Calculated properties

Hg3 Mn3 Se4 Te2 in P3m1 by DFT-PBEsol (remark: not the ground state) => formation energy -0.11 eV/atom
ScPt2Ag in I4/mmm by rev-vdW-DF2 => formation energy -0.81 eV/atom
Cu1 Ti2 V1 in P4_2/mmc by r2SCAN+SOC => formation energy -0.02 eV/atom
Cd1 S1 Se1 Te4 Zn5 in Cm by DFT-PBEsol => formation energy -0.46 eV/atom
Pb5 S3 Se2 in R-3m by DFT-HSE06 => formation energy -0.58 eV/atom
Na1 Nb3 O8 in C2/c by DFT-HSE06 => formation energy -2.69 eV/atom
Si1 W1 Zr1 in P-62m by DFT-HSE06 (remark: doubtful: it includes the strain energy of another functional's geometry) => formation energy -0.56 eV/atom
HfNbRh6 in P4/mmm by DFT-HSE06 => formation energy -0.83 eV/atom
Zn2Al in P-3m1 by r2SCAN-L => formation energy 0.02 eV/atom
Br1 Ca2 N1 in R3m by DFT-PBEsol => formation energy -1.53 eV/atom
Ti3C2N in P-3m1 by DFT-HSE06 => formation energy -1.34 eV/atom
Fe1 Ru3 in C2/m by DFT-HSE06 (remark: not the ground state) => formation energy 0.14 eV/atom